DFT results

low-density amorphous InGaZnO4 (5.53 g/cm³), In atom (with a share of the trapped electrons; neighbours O at 2.09, 2.11, 2.23 and 2.39 Å; nearest metal In at 2.87 Å; 3.2 Å from the defect) at interstitial H (charge -1; as a hydroxyl; nearest metals Ga at 2.3 Å, Zn at 2.6 Å, In at 2.8 Å, In at 2.8 Å and Zn at 2.9 Å) / HSE06 on r2SCAN geometries (remark: such values missed their lab check, which had only other elements; a learned potential made the glass; it may ionize in a larger cell; metals trap two of the electrons, and in HSE06 such forms are almost never as stable as charge +1; includes a lasting rearrangement of the glass) / ¹¹⁵In nuclear quadrupole coupling constant (C_Q): 351 MHz / electric field gradient asymmetry parameter: 0.78
amorphous In-Ga-Zn oxide (In:Ga:Zn = 1:2:1), In atom (bonded to 6 O; 3.52 Å from the defect) at an O vacancy holding one H (charge -1; as H on metal; the missing O was bonded to 1 In, 1 Ga and 1 Zn; nearest metals In at 2.0 Å, Zn at 2.1 Å, Ga at 2.6 Å, Ga at 3.2 Å and Zn at 3.5 Å) / HSE06 on r2SCAN geometries (remark: such values missed their lab check, which had only other elements; a learned potential made the glass; metals trap two of the electrons, and in HSE06 such forms are almost never as stable as charge +1; includes a lasting rearrangement of the glass; the sign means little, as η is near 1) / ¹¹⁵In nuclear quadrupole coupling constant (C_Q): -148 MHz
amorphous indium gallium zinc oxide with an atomic ratio of In:Ga:Zn = 2:1:1, In atom (bonded to 6 O at 2.10 to 2.38 Å), defect-free quenched configuration #4 / r2SCAN (remark: such values missed their lab check, which had only other elements; a learned potential made the glass) / ¹¹⁵In nuclear quadrupole coupling constant (C_Q): 214 MHz / electric field gradient asymmetry parameter: 0.87
amorphous In-Ga-Zn oxide (In:Ga:Zn = 3:1:2), In atom (bonded to 5 O at 2.08 to 2.19 Å), defect-free, quenched sample 6 / HSE06 on r2SCAN geometries (remark: such values missed their lab check, which had only other elements; a learned potential made the glass) / ¹¹⁵In nuclear quadrupole coupling constant (C_Q): 131 MHz